DFT results

transition-state theory on HSE06-D3(BJ)//r2SCAN+rVV10 gives the reaction O-[C4H12NSi]* + HfCp(OMe)3 → O-Hf(C5H5)(OMe)2* + [C4H12NSi]OMe (HfCp(OMe)3 = (cyclopentadienyl)trimethoxohafnium) at a full inhibitor layer of bis(dimethylamino)dimethylsilane (bound by SiMe2(NMe2)2 + H* → SiC4H12N* + C2H7N; 2.1 per nm²) on amorphous SiO2 with 4.1 OH per 100 Å² of surface (A = 1.45 nm², P = 10 Pa) (remark: not checked against measurements; an unconfirmed saddle; one patch of a glass that a learned potential made; the separated products may be too high; the slab has a lower form; with estimated vibrations) a log10 of the net rate per site in s⁻¹, ignoring competing reactions (150 °C) of -19.2, a log10 of the net rate per site in s⁻¹, ignoring competing reactions (250 °C) of -16.7 and a log10 of the net rate per site in s⁻¹, ignoring competing reactions (350 °C) of -15.0.